Computed values

Q: What does r²SCAN with HSE06 band edges give for a Nb interstitial (Nb_i) in Mg3Nb2O8 (space group Cmce) (at the chemical potential limit most favorable to the defect)?
A: The energy of formation for net charge -3 with the electron chemical potential at the VBM is 21.03 eV.

Q: What does r2SCAN meta-GGA give for Ir2RhTi4 (space group R-3m)?
A: The electric field gradient Vzz at Ir is 2.70 ×10²¹ V/m², the η of the EFG at Ir is 0.00, the modulus of the iridium nuclear quadrupole coupling e²Qq/h is 53.2 MHz and the highest NQR transition frequency for Ir is 26.6 MHz.

Q: What does r²SCAN + SOC give for CFeO5 (space group P1)?
A: The Fe orbital moment for magnetization along [1 −0.34 −0.38] is 0.027 μ_B and the Fe orbital moment for magnetization along [0.43 1 −0.28] is 0.022 μ_B.

Task: estimate the r2SCAN meta-GGA result for AuBa2Ge3Mg4 (space group P-4m2).
Answer: electric field gradient Vzz at Au 34.4 ×10²¹ V/m² and η of the EFG at Au 0.00